DFT results

| Formula | Symmetry | Method | Volume [Å3/atom] |
|---|---|---|---|
| SnSi5C6 | C222 | DFT-LDA | 11 |